Relaxed structures from a DFT study of a P vacancy near the interface of Al2O3 on In-terminated InP(001)

They can include metastable forms and reference structures, such as a clean host or a free molecule. Learned potentials proposed many of the starting structures, and made any amorphous part.

A periodic cell (Al116H4In112O196P95, net moment 1 μB), relaxed in HSE06:
523
Lattice="11.8136 11.8136 0 -11.8136 11.8136 0 0.3338 0.4991 31.6408" pbc="T T T"
In -5.4 5.712 0.02
In -5.357 17.517 0
In -2.899 3.008 0.089
O -3.93 10.81 0.107
O 7.863 10.816 0.113
In 0.529 11.89 0.102
In -11.285 11.951 0.062
In -2.817 14.872 0.142
In 2.781 3.397 0.246
In -0.285 6.297 0.189
In 2.745 15.116 0.228
In -0.322 18.128 0.172
In -5.721 11.845 0.436
In 6.034 11.789 0.443
In -2.891 9.206 0.901
In 8.925 9.225 0.9
In 2.916 8.949 1.022
In -8.865 9.101 0.988
P 4.547 4.784 1.573
P 4.501 16.56 1.565
P -1.624 4.659 1.654
P -4.361 13.574 1.701
P 7.378 13.561 1.692
P -1.52 16.467 1.696
P 1.587 1.744 1.825
P -4.51 7.484 1.779
P 7.33 7.481 1.772
P 1.545 13.507 1.821
P 1.363 19.249 1.841
P -1.159 10.719 1.884
P 10.639 10.793 1.853
P 1.394 7.245 1.984
P 4.504 10.574 2.034
P -7.267 10.659 2.043
In -0.275 2.963 2.929
In -5.894 15.071 3.114
In 5.873 15.073 3.141
In -2.824 12.1 3.209
In 8.921 12.093 3.197
In 0.012 15.007 3.177
In 3.054 17.899 3.221
In -2.996 6.109 3.292
In 0.053 9.04 3.335
In -2.958 17.907 3.261
In 0.049 20.943 3.311
In -5.838 9.011 3.369
In 5.955 8.956 3.357
In 2.96 12.108 3.383
In -8.812 12.167 3.425
In 3.065 5.777 3.496
P -4.473 4.643 4.737
P -4.323 10.59 4.692
P 7.474 10.563 4.684
P -1.442 13.594 4.744
P 4.516 13.58 4.735
P -7.311 13.691 4.747
P 1.537 16.444 4.68
P -4.44 16.471 4.733
P -1.447 19.417 4.71
P -1.495 1.776 4.771
P -1.439 7.531 4.754
P -7.402 7.607 4.775
P 4.406 7.576 4.8
P 1.536 10.54 4.798
P -10.269 10.589 4.788
In 2.902 3.634 5.859
In -5.842 12.101 6.148
In 0.076 0.316 6.204
In -2.974 3.245 6.245
In 0.131 6.002 6.161
In -5.895 6.145 6.23
In 5.97 6.176 6.243
In -2.891 9.087 6.197
In 8.949 9.124 6.195
In 5.981 12.046 6.172
In 0.025 12.065 6.187
In -2.933 15.039 6.209
In 2.993 15.007 6.208
In 0.074 17.956 6.161
In -8.815 9.125 6.264
In 2.998 9.095 6.284
P 1.579 1.931 7.495
P 4.436 4.715 7.649
P -1.469 4.691 7.696
P 1.489 7.606 7.689
P -4.412 7.652 7.672
P 7.459 7.671 7.681
P -7.321 10.64 7.66
P -1.441 10.584 7.673
P 4.501 10.598 7.689
P 10.406 10.628 7.661
P -4.386 13.543 7.682
P 1.517 13.528 7.676
P 7.417 13.52 7.696
P -1.42 16.507 7.663
P 4.451 16.483 7.699
P 1.508 19.443 7.686
In -8.833 12.189 9.035
In 0.054 3.21 9.109
In -5.878 9.141 9.15
In 0.023 9.104 9.147
In -5.895 15.037 9.109
In 0.04 15.016 9.143
In -2.882 17.994 9.141
In 0.041 20.949 9.144
In -2.927 6.189 9.154
In 3 6.173 9.155
In 5.966 9.119 9.167
In -2.91 12.063 9.151
In 2.997 12.062 9.155
In 8.922 12.067 9.164
In 5.941 15.015 9.162
In 2.987 17.972 9.16
P -1.403 1.735 10.62
P -4.394 4.699 10.624
P 1.496 4.709 10.615
P -7.335 7.63 10.622
P -1.438 7.634 10.645
P 4.492 7.625 10.635
P -4.387 10.59 10.632
P 1.494 10.593 10.622
P 7.445 10.59 10.64
P -10.294 10.669 10.556
P -1.426 13.535 10.629
P 4.462 13.547 10.636
P -7.359 13.577 10.603
P -4.39 16.518 10.588
P 1.496 16.513 10.629
P -1.413 19.46 10.636
In 2.953 20.939 12.012
In -2.882 3.236 12.071
In 2.972 3.239 12.071
In -5.849 6.171 12.129
In 0.039 6.16 12.134
In 5.983 6.164 12.122
In -2.923 9.101 12.108
In 2.96 9.083 12.054
In 8.907 9.098 12.109
In -5.856 12.109 12.066
In 0.033 12.059 12.137
In 5.977 12.095 12.092
In 11.86 12.068 12.124
In 2.975 15.038 12.083
In -2.902 15.051 12.062
In 0.044 17.983 12.138
P -7.362 10.576 13.452
P 4.456 10.564 13.465
P -4.371 13.6 13.54
P 7.458 13.6 13.549
P 1.495 1.8 13.575
P -1.426 4.668 13.617
P 4.476 4.673 13.565
P -4.336 7.605 13.631
P 7.489 7.603 13.629
P 1.508 7.656 13.613
P -1.477 10.573 13.602
P 10.353 10.579 13.594
P 1.49 13.605 13.58
P -1.429 16.481 13.604
P 4.469 16.486 13.571
P 1.518 19.495 13.591
In -5.848 9.191 14.944
In -8.791 12.082 14.901
In 3.024 12.076 14.905
In 2.993 6.13 15.032
In 5.975 9.182 14.951
In -2.923 12.123 15.041
In 8.903 12.12 15.044
In 2.988 17.958 15.023
In -0.056 9.054 15.101
In -5.881 15.007 15.053
In 0.013 15.029 15.148
In 5.937 15.008 15.054
In -0.049 20.872 15.097
In 0.018 3.214 15.153
In -2.869 6.097 15.157
In -2.863 17.909 15.155
P 4.597 7.597 16.427
P 1.399 10.758 16.369
P -7.177 13.299 16.442
P 4.637 13.3 16.442
P 4.595 19.416 16.423
P 1.401 22.576 16.369
P -4.556 10.783 16.452
P 7.266 10.782 16.452
P 1.556 4.707 16.584
P -1.431 13.483 16.623
P 10.386 13.482 16.63
P -4.394 16.405 16.62
P 7.417 16.407 16.624
P 1.554 16.527 16.574
P -1.327 7.47 16.721
P -1.32 19.284 16.715
In 2.947 9.119 17.435
In 2.947 20.937 17.434
In -3.025 9.122 17.518
In 8.796 9.121 17.519
In 3.033 14.757 17.647
In -8.782 14.751 17.651
In -5.516 6.441 17.956
In 6.302 6.438 17.956
In -3.005 14.796 18.148
In 0.294 0.459 18.16
In 0.293 12.274 18.154
In 8.808 14.796 18.15
O 1.479 7.951 18.36
O 1.48 19.765 18.358
In 0.471 6.164 18.459
In -5.783 12.16 18.456
In 6.031 12.159 18.455
In 0.473 17.979 18.454
O -4.538 8.111 18.586
O 7.282 8.108 18.584
O 1.485 2.037 18.773
O 1.485 13.854 18.765
O -4.063 13.213 19.142
O 7.748 13.214 19.146
O -7.408 15.118 19.158
O 4.405 15.119 19.158
H -2.247 4.037 19.287
O -9.13 10.125 19.303
O 2.685 10.123 19.303
O -3.198 10.218 19.345
O 8.616 10.219 19.345
H -2.245 15.851 19.284
O 3.332 5.967 19.678
O 3.333 17.782 19.678
Al 1.309 20.806 19.749
Al 1.309 8.994 19.75
O -6.185 10.249 19.811
O 5.63 10.248 19.809
O -7.509 12.481 19.755
O 4.307 12.48 19.757
O 0.656 4.586 19.907
Al -4.688 9.285 19.916
Al 7.127 9.283 19.912
O 0.657 16.4 19.9
Al 4.556 4.806 20.004
O -0.391 9.344 20.016
Al 4.556 16.62 20.005
O -5.787 17.629 19.953
O 6.027 17.63 19.954
O -0.39 21.158 20.013
O -0.317 11.791 20.067
O 11.493 11.792 20.072
Al 1.088 2.912 20.239
Al 1.089 14.725 20.234
Al -1.733 10.64 20.321
Al 10.08 10.64 20.322
Al -7.848 10.831 20.323
Al 3.967 10.829 20.323
O -0.125 6.929 20.618
O -0.123 18.744 20.615
Al -7.467 14.031 20.745
Al 4.346 14.031 20.746
O -0.434 2.456 21.015
Al -3.884 13.22 20.956
Al 7.926 13.223 20.96
O -0.431 14.267 21.012
O 2.238 8.308 21.102
O -5.596 13.979 21.125
O 6.216 13.983 21.131
O 2.238 20.122 21.101
O 2.559 2.914 21.229
Al 3.038 6.78 21.153
O 2.559 14.728 21.226
Al 3.038 18.594 21.154
O -2.319 12.246 21.331
O 9.49 12.247 21.335
Al 0.389 5.481 21.394
O -4.692 8.214 21.378
O 7.122 8.213 21.375
Al 0.391 17.294 21.388
Al -5.657 6.696 21.53
Al 6.158 6.695 21.529
Al -0.875 8.324 21.5
Al -0.874 20.137 21.497
O -2.281 9.522 21.595
O -7.101 15.81 21.589
O 4.71 15.811 21.591
O -2.28 21.333 21.593
O -3.314 14.856 21.698
O 8.496 14.858 21.703
Al -0.472 12.592 21.784
Al 11.337 12.595 21.789
O -8.664 10.632 21.983
O 3.152 10.63 21.984
Al -1.592 3.24 22.141
O 2.055 5.624 22.136
O 4.497 6.879 22.136
O -4.542 11.948 22.142
O 7.268 11.952 22.148
Al -1.589 15.049 22.139
Al -5.155 15.468 22.125
Al 6.658 15.471 22.131
O 2.054 17.436 22.134
O 4.496 18.692 22.138
O -7.573 12.964 22.342
O 4.239 12.966 22.344
O -0.941 4.874 22.406
O -0.938 16.685 22.401
O -10.612 12.7 22.549
O 1.206 12.698 22.547
O -4.936 17.235 22.545
Al 3.018 4.056 22.592
O -1.984 7.372 22.634
Al 2.128 9.236 22.627
Al 3.018 15.869 22.591
O 6.873 17.238 22.55
O -1.984 19.184 22.631
Al 2.129 21.05 22.625
Al -3.378 8.55 22.676
O 0.311 9.029 22.686
Al -3.378 20.362 22.672
O 0.311 20.844 22.683
Al -5.898 12.868 22.811
Al 5.913 12.872 22.817
Al -2.894 11.503 23.005
Al 8.915 11.507 23.01
Al -8.996 12.116 22.994
Al 2.819 12.114 22.995
O -0.997 11.44 23.191
O 10.812 11.442 23.194
O -0.887 2.287 23.459
O -0.881 14.1 23.458
O -5.355 14.469 23.571
O 6.455 14.471 23.579
Al -1.624 6.009 23.657
Al -1.618 17.82 23.651
O 1.567 3.701 23.768
O 2.853 8.079 23.783
O 8.505 9.964 23.848
O 1.57 15.511 23.769
O 2.854 19.894 23.782
O 4.101 4.725 23.874
O -3.304 9.965 23.852
O 4.101 16.538 23.878
Al 0.98 2.018 23.954
Al 3.78 6.539 23.975
O -4.24 7.695 24.026
Al -0.078 10.2 23.975
Al 0.982 13.828 23.955
Al 3.782 18.353 23.982
O -4.244 19.504 24.02
Al -0.078 22.016 23.972
O 1.752 10.304 24.232
O -3.03 12.903 24.16
O 8.778 12.904 24.169
Al -4.64 17.815 24.245
O 1.752 22.122 24.229
Al -4.658 6.011 24.253
O -2.936 16.995 24.45
O -2.945 5.188 24.456
O -9.07 13.014 24.547
O 2.746 13.005 24.549
O -0.148 6.337 24.605
O -5.71 12.232 24.588
O 6.097 12.234 24.596
O -0.147 18.151 24.601
Al -4.532 13.533 24.794
Al 7.276 13.533 24.805
Al 1.134 5.084 24.868
O 5.276 6.829 24.859
Al 1.134 16.897 24.866
O 5.283 18.654 24.855
Al -1.58 13.447 25.114
Al 10.23 13.452 25.119
Al 2.363 8.944 25.247
Al 2.364 20.762 25.243
Al -3.67 8.948 25.29
Al 8.138 8.946 25.285
O 0.202 1.42 25.42
O 2.569 5.934 25.384
O -0.85 9.554 25.417
O 0.206 13.223 25.418
Al -6.827 16.347 25.39
Al 4.982 16.322 25.391
O -5.088 16.559 25.414
O 6.718 16.557 25.416
O 2.565 17.751 25.383
O -0.853 21.369 25.412
O -5.48 9.564 25.599
O 6.327 9.56 25.59
O -2.401 7.58 25.762
O -2.405 19.395 25.757
Al -3.361 4.127 25.905
Al -0.488 7.75 25.88
Al -3.354 15.936 25.905
Al -0.49 19.565 25.875
O -1.659 3.32 25.995
Al 5.377 8.154 26.049
O -1.654 15.126 25.992
Al -6.433 8.159 26.054
Al -5.764 11.241 26.066
Al 6.048 11.235 26.07
Al -8.164 13.194 26.064
Al 3.649 13.175 26.069
O 4.563 14.744 26.139
O -7.251 14.763 26.137
O -4.032 14.298 26.236
O 7.776 14.303 26.247
O 1.21 8.299 26.384
O 3.696 8.73 26.359
O 1.209 20.116 26.379
O 3.696 20.55 26.356
O 1 4.272 26.454
O -2.118 12.272 26.503
O 9.69 12.28 26.513
O 0.998 16.083 26.451
O -7.272 11.815 26.753
O 4.535 11.792 26.761
O -3.247 9.712 26.899
O 8.557 9.72 26.888
Al -1.572 10.509 26.891
Al 10.235 10.514 26.881
Al 0.718 0.97 27
O 4.464 5.309 27.009
Al 0.715 12.772 27.001
O 4.454 17.112 27.002
Al 2.584 5.075 27.14
Al 2.577 16.885 27.14
Al -0.435 3.586 27.249
O -0.752 6.527 27.214
Al -2.516 6.638 27.244
O 6.533 7.451 27.245
O -0.752 18.345 27.207
Al -2.517 18.455 27.24
O 0.218 22.984 27.239
O -5.285 7.441 27.251
O 0.216 11.16 27.252
O -9.456 13.239 27.314
O 2.356 13.217 27.317
Al -0.434 15.391 27.25
O -3.217 5.05 27.443
O -4.906 12.081 27.419
O 6.9 12.08 27.424
O -3.206 16.862 27.441
Al -3.418 13.1 27.599
Al 8.383 13.107 27.609
Al 2.574 8.072 27.747
Al 2.567 19.886 27.74
Al -7.037 15.45 27.895
Al 4.761 15.433 27.897
O -0.302 1.99 28.051
O 1.903 6.413 28.11
O -0.297 13.796 28.055
O 1.898 18.227 28.108
Al 7.637 8.861 28.25
Al 5.531 6.317 28.261
Al -4.164 8.852 28.26
Al 5.513 18.126 28.258
O 3.036 3.783 28.37
O -1.013 9.411 28.43
O 3.026 15.585 28.365
O -1.022 21.238 28.414
O 4.133 7.53 28.537
Al 5.349 12.144 28.547
Al -6.448 12.175 28.542
O 4.126 19.35 28.53
Al 0.253 6.127 28.567
O -5.725 9.666 28.646
O 6.068 9.675 28.641
O -6.958 13.888 28.641
O 4.839 13.863 28.636
O -5.687 16.433 28.64
O 6.104 16.427 28.639
Al 0.246 17.937 28.564
O -2.987 7.465 28.671
O -2.994 19.291 28.66
O -0.156 4.423 28.829
Al 0.398 10.35 28.779
O -3.294 14.489 28.751
O 8.505 14.501 28.774
O -0.156 16.232 28.826
O 1.981 21.334 28.848
Al 0.391 22.172 28.766
O 1.986 9.507 28.863
Al -8.776 13.731 28.944
Al 3.028 13.707 28.947
Al -3.96 16.065 28.908
Al 7.829 16.076 28.904
O -2.611 12.131 29.055
O 9.188 12.148 29.065
O -8.143 11.942 29.336
O 3.657 11.913 29.368
Al -1.149 13.018 29.434
Al 10.659 13.022 29.423
Al -6.662 8.538 29.564
Al 5.154 8.533 29.57
Al -1.807 8.386 29.686
O 8.466 9.552 29.748
Al -1.819 20.217 29.67
O -0.332 7.1 29.832
O -3.335 9.539 29.762
O -0.357 18.917 29.816
O -5.74 7.067 29.939
O 6.1 7.075 29.929
O -0.016 11.691 29.918
O -0.029 23.511 29.902
Al -8.804 10.497 29.96
Al 3.005 10.464 30.006
Al -3.785 11.201 29.99
Al 8.017 11.21 29.994
O -5.381 12.028 30.028
O 6.416 12.02 30.032
O 1.704 2.134 30.147
Al 0.554 3.489 30.186
O 1.719 13.941 30.157
Al 0.557 15.289 30.181
O -3.749 4.833 30.617
O -3.699 16.638 30.613
O -0.929 2.484 30.727
O 4.148 9.318 30.735
O -7.665 9.361 30.705
O -0.923 14.296 30.725
H -7.597 14.844 30.855
H 4.271 14.845 30.861
O 1.263 4.731 31.22
O 1.272 16.53 31.205
O -1.447 8.416 31.443
O -9.695 10.848 31.428
O -1.445 20.27 31.421
O 2.092 10.744 31.477
